First-principles data

Calculations on Co₆RhMo (space group P4/mmm) with PBEsol yield a calculated band gap E_g of 0.00 eV.

Calculations on As2PTe3 (space group Cm) with HSE12 yield a calculated band gap E_g of 0.00 eV.

Calculations on NaLi2YP2 (space group P-3m1) with r2SCANh yield a calculated band gap E_g of 1.20 eV.

With vdW-DF, we obtain for FeRu3Al12 (space group Amm2) (-0.75% biaxial strain in the (001) plane) a calculated band gap E_g of 0.00 eV.

Calculations on GaTlF₆ (space group R3̄) ((0001) in-plane biaxial strain of -1.5%) with revM06 yield a calculated band gap E_g of 7.32 eV.

Calculations on HgCu₂SiS₄ (space group I4̄2m) with BLYP (remark: doubtful: the gap is so narrow that the bands may be crossed or inverted) yield a calculated band gap E_g of 0.13 eV.

Calculations on PbBi2O6 (space group P-31m) (at 7.5 GPa) with HSE06@PBE yield a calculated band gap E_g of 0.69 eV. Experimentally, PbBi2O6 (PbSb2O6 type, P-31m) at ambient pressure has an optical gap of 1.92 eV (diffuse reflectance).

Calculations on CuBa₂LiAs₂ (space group P6̄m2) (keeping the LiBa₂CuP₂ lattice) with evGW@r2SCAN yield a calculated band gap E_g of 0.64 eV.

Calculations on GaBN₂ (space group P4̄m2) ([110] axis strained uniaxially by -1%) with vdW-DF2 yield a calculated band gap E_g of 3.51 eV.

With evGW0@r2SCAN, we obtain for C₁₀H₆O₆ (space group C2/c) (external pressure of 1.5 GPa) a calculated band gap E_g of 4.80 eV.

Calculations on Sn₃Co₂La₉ (space group P3̄m1) with BLYP yield a calculated band gap E_g of 0.00 eV.

Calculations on CrCs₂OBr₅ (space group I4mm) with ωB97X yield a calculated band gap E_g of 6.27 eV.

Calculations on CuAg (space group P2₁/m) ([001] axis strained uniaxially by +1.5%) with r2SCAN yield a calculated band gap E_g of 0.00 eV.

Calculations on Al₄NAs₃ (space group Amm2) (external pressure of 6 GPa) with r2SCAN yield a calculated band gap E_g of 0.00 eV.

With r2SCAN+rVV10, we obtain for GaIn₅As₂Sb₄ (space group Cm) a calculated band gap E_g of 0.00 eV.

Calculations on GaIn₇Te₃Se₅ (space group P3m1) (external pressure of 4.5 GPa) with rMGGAC (remark: doubtful: the run may have ended in a false, metastable or unconverged electronic or spin state) yield a calculated band gap E_g of 0.96 eV.